bare Mo(110) versus aminated monoclinic HfO2(001), with 3.8 bridging NH2 and 3.8 bridging OH per nm², initial uptake of MoF6 with no inhibitor, 10 Pa precursor partial pressure by transition-state theory on r2SCAN+rVV10 (no better than guessing on published processes) (remark: this method missed its lab check on sticking probabilities; first steps on ideal surfaces, not a film's selectivity; the limits are for a further step that takes 1 s or no time; the slab has a lower form; this approach missed its lab check on selectivity; uptake on Mo(110) may be too high) → lower limit of log10 of the uptake rate on Mo(110) over that on nitrided HfO2 (550 °C) 0.0, upper limit of log10 of the uptake rate on Mo(110) over that on nitrided HfO2 (550 °C) 1.1